compound	case	functional	remark	result
Ta(CH$_2$)(CH$_3$)(ads) → Ta(CH$_3$)(ads) + CH$_2$(ads) on TaSi$_2$(10-12) with Si termination	-	r2SCAN+rVV10//rev-vdW-DF2	this method puts whole depositions too far uphill; the surface itself rearranges	energy of reaction with all species adsorbed separately 0.14 eV
bare NiSi (010) substrate (Pnma axes, b < a, c)	surface Ni atom (bonded to 4 Si, and to Ga of the adsorbate; 0.1 Å below the adsorbate-free surface's top heavy atom) beside reacted GaMe3 (split into CH3Ga (on Ni and Si) and 2 × CH3 (on Si)), adsorbed at a surface density of 0.89 × 10¹⁴ per cm²	r2SCAN ΔSCF on r2SCAN+rVV10 geometries	its lab check passed, but had no case like this; the thin slab distorts; the surface is metastable, as it has a lower form; its calibration, in a metal, may not carry over; other products may be lower	Ni 2p3/2 core-level binding energy relative to E$_F$ (calibrated against one experimental peak) 853.17 eV
Al(CH$_3$CH(CH$_2$)CH$_3$)2* + TiF$_4$* → Al(CH$_3$CH(CH$_2$)CH$_3$)2F* + TiF$_3$* on the Al-terminated γ-TiAl(110) surface	-	r2SCAN+rVV10//rev-vdW-DF2	the same calculation in rev-vdW-DF2 missed its lab check; no saddle was found on the path; the slab's lower magnetic state isn't used	proposed-path barrier height with the reactants adsorbed far apart as the zero of energy 0.55 eV
m-ZrO$_2$(-111) hydroxylated with 4.5 bridging OH nm⁻²	tetrakis(dimethylamido)zirconium adsorbed on a full inhibitor layer of bis(dimethylamino)dimethylsilane (bound by SiMe2(NMe2)2 + H* → SiC4H12N* + C2H7N; 2.3 per nm²), surface cell area 1.33 nm²	HSE06-D3(BJ)//r2SCAN+rVV10	not checked against measurements; the reference layer relaxed to a lower form	ΔE$_{ads}$ for the molecularly adsorbed state (negative = stable) -0.70 eV